Computed values

compound; space group; system; functional; remark; result
Ni2Al3; P-3m1; interstitial O, under 1 bar each of H2O and H2, if no compound forms; r2SCAN+rVV10 on rescaled r2SCAN geometries; "not checked against measurements; beyond the dilute limit, so only a formal value"; "log₁₀ solubility of O (O/host atomic ratio) at 100 °C 3.9; log₁₀ solubility of O (O/host atomic ratio) at 400 °C 1.5; log₁₀ solubility of O (O/host atomic ratio) at 800 °C 0.5"
gaseous Cr(CO)2⁻; -; quartet, anion of: dicarbonylchromium; B2GP-PLYP-D3(BJ)//ωB97X-D3(BJ); "the sextet is spin-contaminated, so the true gap may differ much; a ground state's spin is unsure"; ΔE(quartet → sextet) excluding zero-point energy 0.00 eV
clean α-Al2O3(0001); -; "surface Al atom (bonded to 3 O, and to F of the adsorbate; 0.5 Å above the adsorbate-free surface's top heavy atom) beside reacted MoF6 (split into F4Mo (on Al and O) and 2 × F (on Al)), coverage 0.73 per nm²"; PBEsol ΔSCF on r2SCAN+rVV10 geometries; "its lab check passed, but had no case like this; other products may be lower"; aluminum 2p3/2 core-electron binding energy shift (ΔCEBE) from the same level in the substrate -0.16 eV
an isolated pair of neutral In and Pt atoms; -; lowest electronic state found, relative to the separate atoms; scalar-relativistic r2SCAN; not checked against measurements; "interaction energy ΔE_int at 0.4 Å 8377.5 eV; interaction energy ΔE_int at 0.45 Å 5823.9 eV; interaction energy ΔE_int at 0.5 Å 4181.0 eV; interaction energy ΔE_int at 0.6 Å 2311.2 eV; interaction energy ΔE_int at 0.7 Å 1328.2 eV; interaction energy ΔE_int at 0.8 Å 782.3 eV"
aqueous cleavage of the Si-O bond of Si(OH)2-O in the ring Si(OH)2O(Si(OH)2O)3 (a cluster model of SiO2) by F⁻; -; 3 further explicit waters, etchant at 1 mol/L, associative path; ωB97M-V/C-PCM//B3LYP-D4; this method missed its lab check; "Gibbs free energy of the reactant complex relative to the separated reactants at 25 °C -26.1 kJ mol⁻¹; Gibbs free energy of the first transition state (Si-F bond formation) relative to the separated reactants at 25 °C 5.8 kJ mol⁻¹; Gibbs free energy of the intermediate (adduct) relative to the separated reactants at 25 °C -9.5 kJ mol⁻¹; Gibbs free energy of TS2 (Si–O bond cleavage) relative to the separated reactants at 25 °C 25.3 kJ mol⁻¹; free energy of the product complex with respect to the isolated reactants at 25 °C -5.3 kJ mol⁻¹"
β-gallium oxide; -; Mg_Ga defect, charge +1, spin 1, on the Ga site with 6 O at a mean 2.00 Å, about C1 symmetry, nucleus: Ga with 4 O at 1.82 to 1.90 Å, 4.3 Å from the atom with the most spin, mean of 2 alike; PBEsol on HSE06 geometries; the isotropic part lacks core polarization; "Fermi contact term for ⁶⁹Ga -18.2 MHz; anisotropic part (A∥ − a_iso)/2 of the ⁶⁹Ga hyperfine interaction 0.52 MHz"
oxidative addition reaction IrCl(CO)3 + SiH4 → IrH(SiH3)Cl(CO)3 in the gas phase; -; -; transition-state theory with Eckart tunneling on ωB97M-V//ωB97X-D3(BJ); "this method missed its lab check on rates; may be far slower at low pressure"; "log₁₀ of the rate coefficient in cm³ molecule⁻¹ s⁻¹ at 100 °C in the high-pressure limit -15.3; log₁₀ of the rate coefficient in cm³ molecule⁻¹ s⁻¹ at 200 °C in the high-pressure limit -14.8; log₁₀ of the rate coefficient in cm³ molecule⁻¹ s⁻¹ at 300 °C in the high-pressure limit -14.4; log₁₀ of the rate coefficient in cm³ molecule⁻¹ s⁻¹ at 400 °C in the high-pressure limit -14.2"
bare C54-TiSi2(001); -; full inhibitor layer of 3-hexyne (bound by hexyne → C6H9* + H*), 1.57 nm² cell, 2.6 molecules per nm²; optB88-vdW//r2SCAN+rVV10; "r2SCAN+rVV10 missed its lab check on layers' densities and losses; the slab has a lower form"; "mean reaction energy, ΔE_rxn, per molecule -2.23 eV; reaction energy of putting back the most weakly held molecule -2.37 eV"
monoclinic ZrO2; P21/c; Nb on Zr's site next to interstitial H, charge -1, C1 symmetry, local vibrational mode: the highest of 3, mainly a stretch of Nb-H; RPBE at r2SCAN's lattice; -; mode frequency (harmonic) 1671 cm-1
reaction W(CO)6* + O* → W(CO)5* + CO2* on the W(110) surface; -; -; harmonic transition-state theory on optB88-vdW//rev-vdW-DF2; "the same calculation in rev-vdW-DF2 missed its lab check on barriers; a lower minimum lies just before the saddle; DFT didn't follow the whole path"; "log10 of the site-normalized forward rate constant in s⁻¹ at unit coverages, 200 °C 11.9; log10 of the site-normalized forward rate constant in s⁻¹ at unit coverages, 300 °C 11.9; log10 of the site-normalized forward rate constant in s⁻¹ at unit coverages, 400 °C 11.9"
antipolar Pbca polymorph of ZrO2 co-substituted with yttrium (3.12% of metal sites) and scandium (3.12% of metal sites) and compensated by oxygen vacancies (1.56% of oxygen sites); -; stress-free, one quasi-random Zr30YScO63 cell; DFT-r2SCAN; not checked against measurements; "pseudocubic lattice parameter, shortest axis 5.057 Å; pseudocubic lattice parameter b_pc, with a_pc ≤ b_pc ≤ c_pc 5.118 Å; max(a_pc, b_pc, c_pc) 5.271 Å"
the gas-phase reaction CCl2 → CCl + Cl; -; -; a collision-limit estimate on r2SCAN-D4//PBE0-D3(BJ); not checked against measurements; "log10 of the upper-bound first-order rate constant (s⁻¹) in the high-pressure limit at 200 °C -19.8; log10 of the upper-bound first-order rate constant (s⁻¹) in the high-pressure limit at 300 °C -13.5; log10 of the upper-bound first-order rate constant (s⁻¹) in the high-pressure limit at 400 °C -9.1"
the gas-phase dissociative ionization e⁻ + Ta(OEt)2 → Ta(OEt) + OEt⁺ (rearranged) + 2 e⁻; -; -; r2SCAN-D4//ωB97X-D3(BJ); "not checked against measurements; a ground state's spin is unsure"; minimum energy thermochemically required for the reaction at 0 K 11.93 eV
gas-phase reaction MoO2Br2 + Si(OH)(OSiH3)3 → MoO2(OSi(OSiH3)3)Br + HBr; -; "second reactant: a molecular model of a lone silanol; surface modeled: silica"; PBE0-D3(BJ)//ωB97X-D3(BJ); not checked against measurements; activation enthalpy ΔH‡ at 298 K for the singlet pathway from isolated reactants 24.4 kJ mol⁻¹
rhodium; Fm-3m; free-standing (100) slab, 1.14 nm thick,, 6 atomic layers, with 6.9 H atoms/nm² adsorbed in an ordered layer on the top face, 300 K, current along [001]; RPBE on rescaled r2SCAN geometries; not checked against measurements; "ballistic conductance normalised to width 21.6 G₀/nm; ballistic conductance per unit cross-sectional area 1.45 ×10¹⁵ S/m²; ballistic conductance per unit area relative to bulk 0.622; σ/σ_bulk (same constant τ) 0.415; ballistic conductance normalized to the clean-film value in the same crystallographic direction 0.787"
a vacancy of N at the 180° domain wall on (21-30) in wurtzite AlN; -; an IDB* with a kink every 2½ cells, whose step moves those kinks, charge +1, one defect per 82 Å² of wall; HSE06 on r2SCAN+rVV10 geometries; not checked against measurements; DW migration barrier, defect-free, same wall area 1.011 eV